DFT results

Formula, System, Method, Remark, Energy of the heaped or upright form relative to the flat-lying form [eV]
cluster of 3 Ta atoms on the clean β-Si3N4(0001) surface, "adsorption only, no surface reaction", DFT-PBEsol, "the same calculation in r2SCAN+rVV10 missed its lab check; rests on an intact structure that is metastable against reacting with the surface; the surface is metastable, as it has a lower form", 4.08
Al_5 cluster on monolayer MoSe2, "adsorption only, no surface reaction", r2SCAN+rVV10, this method missed its lab check, -0.03
Sb6 cluster on Ag(111), "adsorption only, no surface reaction", DFT-PBEsol, "the same calculation in r2SCAN+rVV10 missed its lab check; a larger cell may hold a lower, longer shape", 1.09
"a 6-atom Fe cluster on a free monolayer of MoS2, with one top S in 16 missing", unreacted with the surface, rev-vdW-DF2, the same calculation in r2SCAN+rVV10 missed its lab check; the flat form isn't level, -1.50
a 6-atom Mg cluster on Ta(110), unreacted with the surface, RPBE, "the same calculation in r2SCAN+rVV10 missed its lab check; a larger cell may hold a lower, longer shape", 0.76
4-atom rhenium cluster adsorbed on the α-cristobalite SiO2(101) surface bearing 2.4 trimethylsiloxy and 2.4 OH groups per nm², "adsorption only, no surface reaction", rev-vdW-DF2, "the same calculation in r2SCAN+rVV10 missed its lab check; may include a change of the surface itself; an atom lies within the surface; a lower flat form between the capping groups may have been missed; rests on an intact structure that is metastable against reacting with the surface; the flat form may be barely stable, or a saddle; the flat form isn't level", -0.84
Mn_3 on clean GaAs(110), "adsorption only, no surface reaction", r2SCAN+rVV10, this method missed its lab check; may include a change of the surface itself; an atom lies within the surface; rests on an intact structure that is metastable against reacting with the surface, 0.22
Ir_6 cluster on the clean m-WO3(001) surface, "adsorption only, no surface reaction", HSE06+D3(BJ)//r2SCAN+rVV10, the same calculation in r2SCAN+rVV10 missed its lab check; the program warned about an electronic state, -2.35
a 2-atom Au cluster on monolayer MoTe2, unreacted with the surface, DFT-PBEsol, the same calculation in r2SCAN+rVV10 missed its lab check, 0.03
Mg_5 on clean MgO(100), "adsorption only, no surface reaction", r2SCAN+rVV10, "this method missed its lab check; a larger cell may hold a lower, longer shape", 0.02
Bi_3 on clean InP(110), "adsorption only, no surface reaction", DFT-PBEsol, the same calculation in r2SCAN+rVV10 missed its lab check, 0.68
"a 5-atom Zn cluster on θ-TaN(0001), with a full layer of NH in the places of the next N", unreacted with the surface, RPBE, "the same calculation in r2SCAN+rVV10 missed its lab check; a larger cell may hold a lower, longer shape; an idealized termination", 0.13
"a 4-atom Bi cluster on hydroxylated monoclinic HfO2(-111), with 2.3 terminal OH and 2.3 bridging OH per nm²", unreacted with the surface, HSE06+D3(BJ)//r2SCAN+rVV10, the same calculation in r2SCAN+rVV10 missed its lab check; the flat form isn't level, -0.93
"a 3-atom Fe cluster on TiN(111), with a full layer of O in the places of the next N", unreacted with the surface, RPBE, the same calculation in r2SCAN+rVV10 missed its lab check; rests on an intact structure that is metastable against reacting with the surface; an idealized termination, 0.04
"Sb cluster of 3 atoms on the hydroxylated α-Al2O3(0001) surface, with 15.3 bridging OH per nm²", "adsorption only, no surface reaction", DFT-PBEsol, the same calculation in r2SCAN+rVV10 missed its lab check; the flat form isn't level, 0.54
Sn_3 cluster on a 1T-HfS2 monolayer, "adsorption only, no surface reaction", rev-vdW-DF2, the same calculation in r2SCAN+rVV10 missed its lab check, 0.56